{"formula": "CoSi₂", "sg": "Fm3̄m", "case": "(111) cleavage through a layer of substitutional Ir on Co sites, fluorite-type structure, 2.05 Ir per nm² or 1 per 4 primitive cells of the plane, neutral cell, cut between atomic planes 1.53 Å apart, with Si outermost on both sides", "xc": "RPBE on rescaled r²SCAN geometries", "remark": "not checked against measurements", "E_seg per Ir atom (bulk → relaxed cleavage surface, negative values weaken cohesion) [eV]": -0.38, "change in relaxed work of separation ΔW_sep/W_sep,0 relative to the pure crystal [%]": -4.6, "Griffith work of fracture after relaxation (both fracture surfaces together) [J m⁻²]": 2.51}